Calculated properties

Formula	Symmetry	Case	Functional	Remark	Result
Cr5 Fe3 Mn3 Si5	R3m	under biaxial strain of -3% in the (0001) plane	DFT (r2SCAN)	doubtful: the cells may be in different spin or electronic states, so their differences needn't come from the stated change	D(E) averaged from about 0.4 eV below to about 0.4 eV above E_F 0.423 states/eV per atom
F1 Ni1 O3 Sr2	P4/nmm	-	r2SCAN+rVV10	-	D(E) averaged from about 0.4 eV below to about 0.4 eV above E_F 0.218 states/eV per atom; near-E_F spin polarization 54.72 %; maximum site-projected spin moment 0.872 μB
YHfPt6	Amm2	-	BEEF-vdW	-	D(E) averaged from about 0.4 eV below to about 0.4 eV above E_F 0.484 states/eV per atom
InB5N3P3	Cm	-	DFT (r2SCAN)	-	D(E) averaged from about 0.4 eV below to about 0.4 eV above E_F 0.078 states/eV per atom
Ag3 Cd1 In4 La4 Mg4	P-43m	-	r2SCAN+SOC	-	D(E) averaged from about 0.4 eV below to about 0.4 eV above E_F 0.378 states/eV per atom
C3 Ge7 Si4	R3m	under biaxial strain of +0.8% in the (0001) plane	vdW-DF-cx	-	D(E) averaged from about 0.4 eV below to about 0.4 eV above E_F 0.084 states/eV per atom
Pd1 Rh1 Sc2	P4/mmm	at the lattice parameters of Sc2NiPd	mTASK	-	D(E) averaged from about 0.4 eV below to about 0.4 eV above E_F 0.417 states/eV per atom
VSeS	Pm	spins alternating (001) planes	r2SCAN+D3(BJ)	-	D(E) averaged from about 0.4 eV below to about 0.4 eV above E_F 0.401 states/eV per atom; near-E_F spin polarization -47.16 %; maximum site-projected spin moment 1.032 μB
C4 Cr4 Mo2 Nb1 Zr1	I4mm	pressurized to 7.5 GPa	MS1	-	D(E) averaged from about 0.4 eV below to about 0.4 eV above E_F 0.573 states/eV per atom
FeSi5	I4/mcm	-2% biaxial strain in the (001) plane	hybrid DFT (HSE06)	-	D(E) averaged from about 0.4 eV below to about 0.4 eV above E_F 0.343 states/eV per atom; strain-induced change in total energy 11.41 meV per atom; average of the two in-plane principal stresses (tension taken as positive) -7.615 GPa
Cr1 Mo4 Si3	I4/mcm	ε_biax = +1% in the (100) plane, all other strains zero	GAM	-	D(E) averaged from about 0.4 eV below to about 0.4 eV above E_F 0.754 states/eV per atom
Al2 C4 Ti3 W3	P3m1	+0.8% uniaxial strain parallel to [0001]	WC	-	D(E) averaged from about 0.4 eV below to about 0.4 eV above E_F 0.392 states/eV per atom
Ni7 Pt1 Sn8	P-3m1	-	DFT (r2SCAN)	-	D(E) averaged from about 0.4 eV below to about 0.4 eV above E_F 0.439 states/eV per atom
In2 Sc6 Sn1 Zn6	C2/m	-	vdW-DF-cx	-	D(E) averaged from about 0.4 eV below to about 0.4 eV above E_F 0.802 states/eV per atom
Co2P2O7	C2/m	spins parallel	DFT (PBEsol)	-	D(E) averaged from about 0.4 eV below to about 0.4 eV above E_F 0.544 states/eV per atom; near-E_F spin polarization -99.60 %; maximum site-projected spin moment 2.614 μB
AlCo3	R-3m	-	DFT (PBEsol)	-	D(E) averaged from about 0.4 eV below to about 0.4 eV above E_F 1.351 states/eV per atom; near-E_F spin polarization -61.84 %; maximum site-projected spin moment 1.272 μB